Calculated properties

DD-PBE0 on HSE06 geometries run on hexagonal GaN, N_i-Mn_Ga pair, charge +1, spin 2, about Cs symmetry, nucleus: Ga with 4 N at 1.89 to 1.91 Å, 3.54 Å from the atom with the most spin (remark: a state with opposed spins is lower; not HSE06's ground state) finished: ⁶⁹Ga quadrupole coupling constant = 36.0 MHz, Voronoi atomic spin population ρ = -0.006 electrons